Computed values

* NiMo (P-6m2), on the lattice of NiFe: GGA-PBE computed E_gap 0.00 eV